Simulation summary

compound  case  method  remark  In 3d XPS binding energy shift vs. the mean over In atoms in the defect-free film [eV]
amorphous InGaZnO4 of low density (4.75 g/cm³)  In atom (with a share of the trapped electrons; neighbours O at 2.07, 2.30 and 2.31 Å; nearest metal In at 2.80 Å; 1.41 Å from the defect) at an O vacancy holding one H (charge -1; as H on metal; the missing O was bonded to 2 In and 1 Zn; nearest metals In at 1.4 Å, In at 2.4 Å, Zn at 2.6 Å, Ga at 3.1 Å and In at 3.7 Å)  LAK ΔSCF on r2SCAN geometries  not checked against measurements; a learned potential made the glass; metals trap two of the electrons, and in HSE06 such forms are almost never as stable as charge +1; without the cell's charged background, about 0.2 eV higher per unit of positive charge  -0.40